When Ba2GdInSe5 (space group #36) is calculated with PBE+U, the largest spin moment on one atom is 6.870 μB.